Compound	Symmetry	System	Theory	Density of states within about 0.2 eV of the Fermi level [states/eV per atom]
monoclinic Sc5S2(001)	No. 15	9.3 Å film	PBEsol	1.317